Within r2SCAN molecular dynamics, the recoil ejection of AlF2 from the surface of a-Al$_2$O$_3$ with OH (reconstructed) + 7.2 HF nm⁻² (outward-normal kick to the whole AlF$_2$ group, 1 Al-O and 2 Al-F bonds to the surface, Al 1.99 Å below the highest atom, 1.11 nm² cell, 0 K) (remark: not checked against measurements; a learned potential made the glass) is found to have a kinetic energy left in the outward centre-of-mass motion of AlF$_3$ once free of the surface, estimated for a recoil of 13.73 eV of 4.75 eV.